{"compound": "Mg2La3Pt2AuIn", "space_group": "Amm2", "method": "PBEsol", "DOS within ~0.4 eV of E_F [states/eV per atom]": 0.689}
{"compound": "orthorhombic Mo2TaW5", "space_group": "#55", "system": "neutral V(Ta) center, 32-atom host supercell", "method": "PBEsol", "DOS within ~0.4 eV of E_F [states/eV per atom]": 0.578}
{"compound": "tetragonal Au2BaBiIn", "space_group": "#119", "method": "HSE06", "DOS within ~0.4 eV of E_F [states/eV per atom]": 0.406}
{"compound": "orthorhombic BaCaPd10", "space_group": "#47", "system": "neutral Ba(i) center, 24-atom host supercell", "method": "BLYP", "DOS within ~0.4 eV of E_F [states/eV per atom]": 0.759}